Calculated properties

r2SCAN gives cubic LiCdSb in F-43m (temperature: 300, grain: 50) a lattice thermal conductivity along the most conductive direction at 300 K (BTE, r2SCAN) of 4.01 W/mK, a r2SCAN BTE phonon thermal conductivity κph in the direction of poorest heat conduction at 300 K of 4.01 W/mK, a κL anisotropy (max/min) at 300 K from the r²SCAN phonon BTE of 1.00, an isotopically pure average lattice thermal conductivity at 300 K (r2SCAN, BTE) of 4.07 W/mK, a r2SCAN Boltzmann-equation mean phonon linewidth relative to frequency at 300 K of 2.9 % and a mean free path above which phonons carry half of the heat at 300 K (Boltzmann transport, r²SCAN) of 52.7 nm.
r2SCAN predicts that orthorhombic Cs3NaTiO4 in Pnma (temperature: 300) has a lattice thermal conductivity along the most conductive direction at 300 K (BTE, r2SCAN) of 0.58 W/mK, an isotopically pure average lattice thermal conductivity at 300 K (r2SCAN, BTE) of 0.54 W/mK, a 4-phonon to total scattering rate ratio for heat-carrying modes (phonon BTE, r2SCAN, 300 K) of 16 %, a mean free path above which phonons carry half of the heat at 300 K (Boltzmann transport, r²SCAN) of 1.3 nm, a κ_lat along the a axis at 300 K from the phonon Boltzmann equation in r2SCAN of 0.54 W/mK and a lattice thermal conductivity along the b axis at 300 K (BTE, r2SCAN) of 0.48 W/mK.
r2SCAN gives orthorhombic SrZnNBr in Cmcm (temperature: 300) a lattice thermal conductivity along the most conductive direction at 300 K (BTE, r2SCAN) of 11.78 W/mK, a lattice thermal conductivity along the least conductive direction at 300 K (r2SCAN) of 2.39 W/mK, a κph anisotropy (most conductive over least conductive direction) at T = 300 K in r2SCAN of 4.9, an isotopically pure average lattice thermal conductivity at 300 K (r2SCAN, BTE) of 6.32 W/mK, a mean relative phonon linewidth at 300 K (r2SCAN) of 1.7 % and a relative coherence contribution to the lattice thermal conductivity at 300 K (BTE, r2SCAN) of 2 %.
r2SCAN gives imiterite (Ag2HgS2) in P21/c (temperature: 300) a lattice thermal conductivity along the most conductive direction at 300 K (BTE, r2SCAN) of 0.53 W/mK, an isotopically pure average lattice thermal conductivity at 300 K (r2SCAN, BTE) of 0.51 W/mK, a 4-phonon to total scattering rate ratio for heat-carrying modes (phonon BTE, r2SCAN, 300 K) of 34 % and a mean free path above which phonons carry half of the heat at 300 K (Boltzmann transport, r²SCAN) of 2.2 nm.
r2SCAN predicts that monoclinic hafnium titanate (HfTiO4) in P2_1/c (temperature: 300) has a lattice thermal conductivity along the most conductive direction at 300 K (BTE, r2SCAN) of 5.29 W/mK, an isotopically pure average lattice thermal conductivity at 300 K (r2SCAN, BTE) of 4.68 W/mK, a 4-phonon to total scattering rate ratio for heat-carrying modes (phonon BTE, r2SCAN, 300 K) of 3 % and a mean free path above which phonons carry half of the heat at 300 K (Boltzmann transport, r²SCAN) of 33.6 nm.
r2SCAN+rVV10 gives orthorhombic CaIn2Te4 in Cccm (temperature: 300) a lattice thermal conductivity along the most conductive direction at 300 K (BTE, r2SCAN) of 1.12 W/mK, an isotopically pure average lattice thermal conductivity at 300 K (r2SCAN, BTE) of 0.80 W/mK, a mode-averaged phonon linewidth normalized by frequency at 300 K in r2SCAN with van der Waals corrections of 4.0 %, a relative coherence contribution to the lattice thermal conductivity at 300 K (dispersion-corrected r2SCAN) of 13 %, a 4-phonon to total scattering rate ratio for heat-carrying modes (phonon BTE, r2SCAN, 300 K) of 11 % and a mean free path above which phonons carry half of the heat at 300 K (Boltzmann transport, r²SCAN) of 14.6 nm.
r2SCAN gives orthorhombic yttrium monoaluminate (temperature: 300, grain: 20) a lattice thermal conductivity along the most conductive direction at 300 K (BTE, r2SCAN) of 12.39 W/mK, an isotopically pure average lattice thermal conductivity at 300 K (r2SCAN, BTE) of 11.41 W/mK, a 4-phonon to total scattering rate ratio for heat-carrying modes (phonon BTE, r2SCAN, 300 K) of 3 % and a mean free path above which phonons carry half of the heat at 300 K (Boltzmann transport, r²SCAN) of 86.5 nm.
r2SCAN+D4 gives orthorhombic LuSBr in Pbcn (temperature: 300) a lattice thermal conductivity along the most conductive direction at 300 K (BTE, r2SCAN) of 4.81 W/mK, an isotopically pure average lattice thermal conductivity at 300 K (r2SCAN, BTE) of 3.32 W/mK, a 4-phonon to total scattering rate ratio for heat-carrying modes (phonon BTE, r2SCAN, 300 K) of 17 % and a mean free path above which phonons carry half of the heat at 300 K (Boltzmann transport, r²SCAN) of 48.7 nm.